Calculated properties

We ran optB86b-vdW+U on K4MgNi3F12 (potassium magnesium nickel fluoride) in Im-3m, #229 (remark: not the ground state; doubtful: it includes the strain energy of another functional's geometry) and found that its ΔH_mix relative to KNiF3 (Pm-3m) and KMgF3 (Pm-3m) is -2.095 meV atom⁻¹.

When Pt3Te4S2 in R3, #146 is calculated with PET-OMat-S (machine-learned potential), the formation energy per atom is -0.35 eV atom⁻¹.

When the (100) face of Ni6SiSe2 in I4mm, #107 (3.5-Å-thick slab) is calculated with PBEsol, the vacuum work function is 4.75 eV.

When Al6P3Sb2As in C2 is calculated with r2SCAN+D3(BJ) (remark: doubtful: it includes the strain energy of another functional's geometry), the ΔH_mix relative to Al2PSb (P-4m2) and Al2PAs (P-4m2) is 5.501 meV atom⁻¹.

We ran PBE+D3(BJ) on Al4B4P5N3 in Imm2 and found that its nearest-neighbor distance averaged over P atoms is 2.071 Å.

We ran PBEsol on ScCu3In2O6 (scandium copper indium oxide) in C2/m, #12 and found that its unit cell dimension a is 5.680 Å, its cell parameter along the b axis is 9.840 Å and its c is 6.022 Å.

We ran PBEsol on P substituting for S in Hg2STe in R3m (1 in 7) and found that its DOS within ~0.4 eV of EF is 0.210 states/eV per atom.

When a sheet of ZnGeBr6 in R3 (2 layers) is calculated with PBE+D3(BJ), the E_vac − E_VBM is 6.90 eV.

When a Cu_K center in ordered Rb0.5K0.5Cl in P4/mmm, #123 (site fraction 1/8) is calculated with SevenNet-0 (machine-learned potential), the substitutional energy is 3.60 eV.

When a sheet of CdTiBr6 is calculated with AM05, the E_vac − E_VBM is 6.92 eV.

We ran PBEsol on a Vac_S⁰ center in a sheet of VS2 (vanadium sulfide) (simulation box of 36 atoms) and found that its vertical distance between the top and bottom atoms is 3.116 Å, its average outward breathing displacement of the defect's nearest neighbours is 0.396 Å and its largest host-atom relaxation distance is 0.400 Å.

We ran PW91 on the (001) surface of W2Mo in I4/mmm (4.7 Å film) (remark: doubtful: it includes the strain energy of another functional's geometry) and found that its surface energy per unit area is 4.07 J/m^2.

We ran PBEsol on Zr substituting for Hf (10-fold site) in a sheet of Hf2Te3S3 (under +1% of biaxial strain in its plane, 8.33% Zr) and found that its vertical distance between the top and bottom atoms is 6.402 Å, its average bond length at the dopant site (2 nearest neighbors) is 2.609 Å and its per-atom area change ΔA/A0 is 0.000 %.

When the (110) surface of Ni2AuBi in Fm-3m (6.7 Å film) is calculated with PBEsol, the surface energy per unit area is 0.90 J/m^2.

When the (010) face of CuSe2 (copper selenide) in Pnnm, #58 (12.2-Å-thick slab) is calculated with PBEsol, the vacuum work function is 5.07 eV.

We ran PBEsol on a Zn_Ge center in LaCu2Ge2 (lanthanum copper germanide) in I4/mmm, #139 (site fraction 1/10) (remark: doubtful: it includes the strain energy of another functional's geometry) and found that its substitutional energy is 0.96 eV.

When a neutral Se vacancy (site 6 of 7) in Ga8Se7S in P1 (32-atom cell, from the pure elements) is calculated with PET-OMat-S+D3(BJ) (machine-learned potential), the ΔEf is 2.82 eV.

When a V_Mn⁰ center in MnSe (manganese selenide) in R-3m, #166 (Mn-rich case, periodic cell with 28 atoms) is calculated with revPBE (remark: doubtful: it includes the strain energy of another functional's geometry), the ΔEf is 0.66 eV.

When the (11-20) surface of Pb5S3SeTe in R3m (8.6 Å film) is calculated with PBEsol, the E_vac − E_VBM is 4.69 eV.

When a H_i⁰ center in 2H-PbI2 (-0.75% biaxial strain in the (0001) plane, 27-atom supercell) is calculated with PBE+D3(BJ), the largest host-atom relaxation distance is 0.312 Å.

We ran HSE06@PBE on a nanosheet of ordered WSe1.5S0.5 in Cm, #8 (layer count 2) and found that its calculated minimum direct energy gap is 1.815 eV.

When BaPbZr2O6 (barium lead zirconium oxide) in P4/mmm, #123 is calculated with MACE-MPA-0+D3(BJ) (machine-learned potential), the formation energy per atom is -3.04 eV atom⁻¹.

When ordered CsCl0.2Br0.8 in I4/m, #87 is calculated with PET-OMAD-S (machine-learned potential), the volume per atom is 45.3 Å³/atom.

We ran PBE on ordered Ga0.75Al0.25As in Amm2, #38 and found that its unit cell dimension a is 4.077 Å, its cell parameter along the b axis is 8.145 Å and its c is 11.50 Å.